iridium monosilicide (Pnma), K substituting for Ir
functional: PBEsol on r2SCAN geometries
remark: not checked against measurements
heat of solution of potassium (references: bulk K and bulk Ir): 5.42 eV

amorphous Ga-Zn oxide (Ga:Zn = 2:1), O atom (bonded to 2 Ga and 1 Zn; 3.96 Å from the defect) at interstitial H (charge +1; as a hydroxyl; nearest metals Ga at 2.5 Å, Ga at 2.6 Å, Ga at 2.7 Å, Zn at 2.9 Å and Ga at 2.9 Å)
functional: LAK on r2SCAN geometries
remark: such values missed their lab check; a learned potential made the glass; includes a lasting rearrangement of the glass
nuclear quadrupole coupling constant C_Q of ¹⁷O: 4.41 MHz

N replacing O near the interface of an amorphous Al2O3 layer on amorphous InGaZnO4, site in the amorphous InGaZnO4 film, 0.6 Å off interface 2, bonds to 1 aluminum, 1 gallium and 1 indium
functional: DFT-r2SCAN
remark: one site in one model; one charge is only metastable; the glass itself may hold the carrier; includes a wider rearrangement of the stack; not converged with the cell's size; an unsure charge correction; the same calculation in HSE06 missed its lab check
Fermi level above the amorphous InGaZnO4 VBM at which charge states +2 and +1 have equal formation energy: -0.27 eV

initially bare monoclinic HfO2(-111), then modified (O replaced by 2 Cl: 5.3 per nm²), recoil ejection of HfCl3 from the surface, kick along the outward normal to the group HfCl3 as a whole, which has 3 Hf-Cl bonds to the surface and whose Hf lies 1.59 Å below the highest atom, 1.31 nm² cell at 0 K
functional: r2SCAN molecular dynamics
remark: not checked against measurements; may be off, as the trajectory didn't conserve energy well; the threshold for a recoil of one of its atoms alone could be quite different
recoil energy threshold for removal of Hf as HfCl4: 1.62 eV

(-201)-oriented freestanding β-Ga2O3 (C2/m) film 6 cation layers thick, p(2×1), 2 peroxide-forming O adatoms on each face per 45 Å² cell, hkl on a = 12.2, b = 3.0, c = 5.8 Å
functional: one-shot HSE06 on r2SCAN+rVV10 orbitals and geometries
remark: not checked against measurements; the k-mesh can miss a band edge
ionisation energy I (mean of top and bottom faces): 8.22 eV
electron affinity averaged over both surfaces: 6.42 eV
theoretical energy gap (counting any surface states): 1.80 eV

•N≡Ga3 dangling bond with an added Cl, near the interface of Si3N4 on polar-face Al0.25Ga0.75N, interface 2 (Si3N4 on N-polar Al0.25Ga0.75N(000-1)), 1.0 Å into the Al0.25Ga0.75N
functional: DFT-r2SCAN
remark: one site in one model; a metastable level in HSE06; a lower structure may be missing; the passivant also bonds to other atoms; the passivant doesn't stay bonded at the defect; the defect moves or rebonds away from this site; the same calculation in HSE06 missed its lab check
ε(0/-1) − E_VBM, Al0.25Ga0.75N: 1.57 eV

elementary step NH3* → NH2* + H* over Ru(10-15) in the presence of 1.8 adsorbed PhEt molecules per nm², 1.69 nm² cell, PhEt: ethylbenzene
functional: harmonic transition-state theory on rev-vdW-DF2
remark: this method missed its lab check on clean surfaces' barriers; any barrier to entering the layer is left out
log10 of the reactive uptake coefficient at 300 °C, excluding site blocking by the layer: -1.8

(101)-oriented alpha-cristobalite SiO2 with a silanol number of 4.9 OH/nm2 (all single silanols), reaction O-H* + SiCl4 + NH3 → O-SiCl3* + NH3·HCl (first ligand exchange), A_cell = 1.63 nm²
functional: HSE06-D3(BJ)//r2SCAN+rVV10
remark: r2SCAN+rVV10 missed its lab check on barriers
intrinsic activation energy (adsorbed state to transition state): 0.40 eV
energy of the activated complex with the isolated reactants taken as zero: -0.87 eV
E_a,rev (from adsorbed products): 1.35 eV

tungsten (Pm-3n), vacancy-mediated migration of Sb, W-site substitutional–vacancy pair, vacancy also on the W site
functional: RPBE on r2SCAN geometries
remark: the same calculation in r2SCAN missed its lab check on differences between solutes
activation energy of diffusion with equilibrium vacancies: 5.80 eV
Q at fixed vacancy concentration: 2.33 eV

amorphous In-Ga mixed oxide with a molar In-to-Ga ratio of 1:5, In atom (bonded to 6 O; 2.95 Å from the defect) at interstitial H (charge +1; as a hydroxyl; nearest metals Ga at 2.3 Å, Ga at 2.5 Å, Ga at 2.7 Å, In at 2.9 Å and In at 3.1 Å)
functional: HSE06 on r2SCAN geometries
remark: such values missed their lab check, which had only other elements; a learned potential made the glass
indium-115 quadrupolar coupling C_Q: -140 MHz

Ta_6 on clean RuAl(110), minimum-energy configuration found, non-reacted with the surface
functional: DFT-PBEsol
remark: the same calculation in r2SCAN+rVV10 missed its lab check
E_b = [n E_adatom/slab − E_cluster/slab − (n − 1) E_slab]/n: -0.03 eV
dissociation energy for loss of one atom as an isolated adatom: -0.03 eV
energy per atom relative to the bulk metal: 0.71 eV
E_bind per atom, free-atom reference (positive = stable): 8.22 eV
fragmentation energy into adsorbed clusters of 4 and 2 atoms: 0.79 eV
fragmentation energy into adsorbed clusters of 3 and 3 atoms: 0.71 eV

amorphous gallium zinc oxide (5:1 Ga:Zn) with one O replaced by Cl, at the position of a host O atom formerly bound to Ga (1.86 Å), Ga (1.86 Å) and Ga (1.95 Å)
functional: DFT-r2SCAN
remark: a learned potential made the glass; not checked against measurements; one site in one model; one of its charges may have a lower form; the ion has left its site, so it's more like an interstitial near a neutral vacancy; includes a lasting rearrangement of the glass
(+/-) defect level below the bottom of the conduction band: -0.12 eV

indium arsenide, interstitial Li atom, charge state +1
functional: r2SCAN + T-matrix
remark: not checked against measurements; the defect's scattering is probably a little low; a charged defect's resonance can depend on the cell's size; the host's gap nearly or wholly closes in this functional
frequency of the lowest phonon-scattering resonance, sharp or broad, determined from scattering phase shifts: 2.3 THz

single Zr adatom on suspended graphene with a 555-777 divacancy (3 pentagons, 3 heptagons), initial adsorption site, periodic layer of 70 atoms per supercell
functional: r2SCAN+rVV10
work function of the atom-bearing side: 3.70 eV

nickel monosilicide (Pnma), vacancy-mediated migration of Ir, Ir_Si + V_Si start, lowest-energy pair with Ir on the Ni site, axes b < a < c
functional: DFT-r2SCAN
remark: not checked against measurements; the host rearranges differently round the pair and the lone vacancy
solute–vacancy binding energy (positive = attractive): 1.07 eV

gaseous RuH(CO)3, name: tricarbonylhydridoruthenium
functional: binary-encounter-Bethe (BEB) theory on G0W0 levels//ωB97X-D3(BJ)
remark: not checked against measurements
Maxwellian EII rate coefficient at kT_e = 2 eV: 5.2e-16 m³/s
Maxwellian EII rate coefficient at kT_e = 3 eV: 3.6e-15 m³/s
Maxwellian EII rate coefficient at kT_e = 5 eV: 2.1e-14 m³/s
Maxwellian EII rate coefficient at kT_e = 10 eV: 1e-13 m³/s

monoclinic HfO2(010) sandwiched between TiN(001) electrodes, Ti atom (bonded to 5 N at 2.05 to 2.12 Å; 2.3 Å from the defect's centre; in the electrode's outer plane) at an O vacancy (2.2 Å into the monoclinic HfO2(010) from the electrode's outer plane) in a stack
functional: r2SCAN ΔSCF
remark: atoms' shifts narrowly missed their lab check; one small model of the interface; the stack has a lower, rebuilt form
Ti 2p core-level shift (CLS) referenced to the same atom in the defect-free cell: -0.18 eV

aluminum nitride (F-43m), Bi substituting for N at an intrinsic stacking fault (ISF) on (111), 0 charge state, referenced to the corresponding site in the bulk
functional: r2SCAN (VASP)
remark: not checked against measurements
relative defect energy ΔE at a hexagonal (h) site 0.3 Å from the fault mid-plane towards the anion-polar face: 0.350 eV
E_site at d = 2.2 Å from the fault center (cation-face side, hexagonal layer): 0.079 eV
E_site (cubic stacking, 2.8 Å from the fault midplane toward the anion face): 0.117 eV
E_seg (cubic stacking, 4.7 Å from the fault midplane toward the cation face): -0.169 eV
E_seg (cubic stacking, 12.3 Å from the fault midplane toward the cation face): 0.011 eV

oxygen vacancy with 2 added hydrogen atoms near the interface of Al2O3 on Ga-terminated GaAs(001), 0.1 Å into the amorphous Al2O3 from interface 1, the upper cation-terminated (001) face of GaAs against Al2O3
functional: DFT-r2SCAN
remark: one site in one model; not checked against measurements
binding energy of 2 H relative to free atoms (positive = bound), in charge state -1 before and after: 4.81 eV

added La atom in a-Ir45Ta55, relaxed from the largest voids, site-averaged
functional: PBEsol on r2SCAN geometries
remark: not checked against measurements; a learned potential made the glass; other atoms move most in some hops; some hops end in hardly any well
solution energy at the saddle point of the lowest-barrier hop, relative to bulk La: 3.90 eV

H-covered InN(0001), reaction AlCl3(g) + H* → AlCl2* + HCl(g) (exchange with a surface group; the molecule's Cl atom bonds to the surface group's H atom, and the rest of the molecule stays on the surface) at a surface In atom, H on three top atoms in four, 1.30 nm² cell
functional: r2SCAN+rVV10
remark: not checked against measurements
adsorption energy of the reactant before it reacts (negative values mean binding): -1.69 eV
reaction energy ΔE, separated reactants → separated products: -0.25 eV
reaction energy excluding product desorption (separated reactants to adsorbed products): -0.47 eV
desorption energy of the gaseous product: 0.22 eV

purple plague (Fm-3m), Os substituting for Al
functional: RPBE on r2SCAN geometries
remark: not checked against measurements
heat of solution of osmium (references: bulk Os and bulk Al): 2.88 eV

amorphous multicomponent oxide with In, Ga and Zn cations in a mole ratio of 4:1:1, Zn atom (bonded to 5 O; 3.39 Å from the defect) at an O vacancy (charge +2; the missing O was bonded to 2 In and 1 Zn; nearest metals In at 2.3 Å, Zn at 2.4 Å, In at 2.6 Å, Zn at 2.9 Å and In at 3.1 Å)
functional: HSE06 on r2SCAN geometries
remark: such values missed their lab check; a learned potential made the glass
⁶⁷Zn NQCC (C_Q): 9.8 MHz

hydroxylated bixbyite In2O3(111) (3.4 bridging OH nm⁻²), reaction O-H* + InMe2Cl → O-InMeCl* + CH4 (first ligand exchange), in-plane supercell area 1.78 nm²
functional: transition-state theory on r2SCAN+rVV10
remark: this method missed its lab check on barriers; a higher saddle may lie on the way
log₁₀ of the first-order rate constant for reaction from the adsorbed state, in s⁻¹, at 100 °C: -3.3
log₁₀ of the first-order rate constant for reaction from the adsorbed state, in s⁻¹, at 200 °C: 0.4
log₁₀ of the first-order rate constant for reaction from the adsorbed state, in s⁻¹, at 300 °C: 2.9
log₁₀ of the first-order rate constant for reaction from the adsorbed state, in s⁻¹, at 400 °C: 4.6

4H-silicon carbide, pair made of vanadium substituting for Si and interstitial C, 4H structure, net charge +3, Cs-symmetric geometry
functional: HSE06 at r2SCAN's lattice
⟨d(C–C)⟩ over 2 C neighbors of the defect C: 1.407 Å

bare Pt(111) substrate, ordered monolayer of the carboxylic acid C7H5F9O2 (R-COOH → RCOO* + ½ H2, R = 1H,1H,2H,2H-perfluorohexyl), 2.5 molecules per square nanometre, with 1 in the computational cell
functional: BEEF-vdW on rev-vdW-DF2 geometries
remark: not checked against measurements
per-molecule reaction energy ΔE_r (from the uncoated surface and gaseous reactant, ΔE_r < 0 favorable): -0.37 eV
WF of the uncoated surface: 5.91 eV

amorphous multicomponent oxide with In, Ga and Zn cations in a mole ratio of 1:3:6, O atom (bonded to 1 In, 1 Ga and 2 Zn; to 1 In, 1 Ga and 1 Zn without the defect; 3.22 Å from the defect) at an O vacancy holding one H (charge -1; as H on metal; the missing O was bonded to 1 In, 1 Ga and 2 Zn; nearest metals Zn at 1.5 Å, Ga at 1.7 Å, Zn at 2.0 Å, In at 2.6 Å and Ga at 3.5 Å)
functional: HSE06 on r2SCAN geometries
remark: such values missed their lab check; a learned potential made the glass; metals trap two of the electrons, and in HSE06 such forms are almost never as stable as charge +1
nuclear quadrupole coupling constant C_Q of ¹⁷O: 3.48 MHz

reaction Co(tmeda)* → Co* + tmeda* on Co/Si-terminated CoSi2(110), tmeda: tetramethylethylenediamine
functional: r2SCAN+rVV10//rev-vdW-DF2
remark: this method puts whole depositions too far uphill
ΔE_r (each adsorbed species calculated separately): -0.50 eV

V_O filled by one H in amorphous In-Zn-O, In:Zn = 5:1, E_F at the CBM, chemical potentials referenced to ½O2 and ½H2
functional: DD-PBE0
remark: a learned potential made the glass; not checked against measurements; some of its traps are shallow in r2SCAN, and may ionise in a larger cell; at some sites another trap is over 1 eV lower
standard deviation of the defect formation energy across sites (q = -1): 0.53 eV

conversion of [Co(C2H3O2)2(H2O)4] to [Co(C2H3O2)3(H2O)3]⁻ in water by uptake of one C2H3O2⁻ anion and loss of H2O, ligand, in any protonation state: acetate
functional: ωB97M-V/SMD//B3LYP-D4 with no outer waters
remark: this method missed its lab check; the method's mean absolute error on like measurements is 9.3 log units
log K for binding at 25 °C: 4.1
standard reaction free energy ΔG° at 25 °C: -23.2 kJ mol⁻¹

bare Rh(111), ordered monolayer of the carboxylic acid C7H6O2 (R-COOH → RCOO* + ½ H2, R = phenyl)
functional: optB88-vdW on rev-vdW-DF2 geometries
remark: this kind of calculation missed its lab check
energetically most favorable coverage on a per-molecule basis (out of 3.22, 4.02 and 4.6): 4.02 molecules/nm²

a-CaMgSi2O6, reaction Ca-O + HF → Ca-F + H-O of one molecule with one Ca-O bond, bond length 2.36 Å (representative site), attacked Ca bonded to 6 O, leaving O bonded to 1 Si, 1 Mg and 1 Ca, angles to the bond 104° and 129°
functional: transition-state theory on r2SCAN+rVV10
remark: not checked against measurements; a learned potential made the glass; other bonds change too; may be several orders of magnitude too high; the search is unsure in glasses with a metal; rough, as the saddle's unstable mode wasn't resolved; the attacked bond doesn't fully break; no tunnelling or back reaction
log10 of the reaction rate constant k in s⁻¹ at 25 °C, starting from the molecular precursor state beside the bond: -1.6
log10 per-bond rate (s⁻¹, equilibrated with 1 bar of gas, 25 °C): -1.6